Calculated properties

Formula  Symmetry  Case  Method  Remark  Result
NiCuSn₄  P4/mmm  +1.2% shear strain between [110] and [001]  DFT-r2SCAN  without LO-TO splitting  highest optical phonon frequency at Γ 170 1/cm
Pb₅Se₄Te  R3m  on the lattice of Hg5Se4Te  PET-OMat-S (machine-learned potential)  -  lowest zone-center optical phonon frequency (negative if imaginary) -39.52 1/cm
Li2BaSnO4  I-42m  -  DFT-PBEsol  -  formation energy from the elements -2.09 eV per atom
Ta₅W  Cmmm  -  DFT-HSE06  without LO-TO splitting  highest optical phonon frequency at Γ 179 1/cm